{"compound": "TiNb2Al", "space_group": "P4/mmm", "method": "PBEsol", "ρ_0λ averaged over transport directions [10⁻¹⁶ Ω m²]": 9.587, "ρλ perpendicular to the c-axis [10⁻¹⁶ Ω m²]": 8.976, "ρ_0 × λ (∥ c) [10⁻¹⁶ Ω m²]": 11.10, "Voigt-Reuss-Hill Poisson ratio ν_VRH": 0.375}
{"compound": "ZrNbSi2", "space_group": "R-3m", "method": "PBEsol", "ρ_0λ averaged over transport directions [10⁻¹⁶ Ω m²]": 15.05, "ρλ perpendicular to the c-axis [10⁻¹⁶ Ω m²]": 13.29, "ρ_0 × λ (∥ c) [10⁻¹⁶ Ω m²]": 20.46, "Voigt-Reuss-Hill Poisson ratio ν_VRH": 0.319, "longitudinal wave velocity of the polycrystalline aggregate [km s⁻¹]": 6.196, "isotropic aggregate V_S [km s⁻¹]": 3.195}
{"compound": "HfTaC2", "space_group": "P4/mmm", "system": "1 + 1 superlattice", "method": "PBEsol", "ρ_0λ averaged over transport directions [10⁻¹⁶ Ω m²]": 9.769, "ρλ perpendicular to the c-axis [10⁻¹⁶ Ω m²]": 10.19, "ρ_0 × λ (∥ c) [10⁻¹⁶ Ω m²]": 9.018, "Voigt-Reuss-Hill Poisson ratio ν_VRH": 0.208, "longitudinal wave velocity of the polycrystalline aggregate [km s⁻¹]": 6.496, "isotropic aggregate V_S [km s⁻¹]": 3.945}